First-principles data

## (100) tetragonal LaPdGe₂Si surface (I4mm), 8.9 Å slab
rev-vdW-DF2 results
average DOS within approximately ±0.2 eV of the Fermi level: 0.358 states/eV per atom

## tetragonal ScMnPt₂ (I4/mmm)
vdW-DF results
average DOS within approximately ±0.2 eV of the Fermi level: 0.528 states/eV per atom
mean Fermi speed: 4.271 10⁵ m/s
electron spin polarization in an energy window around EF: -48.28 %
largest local magnetic moment (spin contribution): 3.953 μ_B

## (101) tetragonal Nb₄VGa₃ surface (I4/mcm), 11.1 Å slab
r²SCAN+SOC results
average DOS within approximately ±0.2 eV of the Fermi level: 0.825 states/eV per atom

## (100) tetragonal SrLa₂Sn₂ surface (P4/mbm), 4.5 Å slab
HISS results
average DOS within approximately ±0.2 eV of the Fermi level: 0.857 states/eV per atom

## (101) tetragonal Mn₃B₂ surface (P4/mbm), 6.4 Å slab
AM05 results
average DOS within approximately ±0.2 eV of the Fermi level: 0.907 states/eV per atom
electron spin polarization in an energy window around EF: 17.28 %
largest local magnetic moment (spin contribution): 3.071 μ_B

## Ni2AuSn4 (R-3m), (11-20) surface, 10.5 Å film
HSE06 results
average DOS within approximately ±0.2 eV of the Fermi level: 0.368 states/eV per atom

## Hf4FePt (P4/mcc), (101) surface, 6.3 Å film
PBEsol results
average DOS within approximately ±0.2 eV of the Fermi level: 1.137 states/eV per atom

## (001) monoclinic Fe₄Pt₂Pd₃ surface (C2/m), 15.3 Å slab
LDA results
average DOS within approximately ±0.2 eV of the Fermi level: 0.856 states/eV per atom
electron spin polarization in an energy window around EF: -60.43 %
largest local magnetic moment (spin contribution): 3.167 μ_B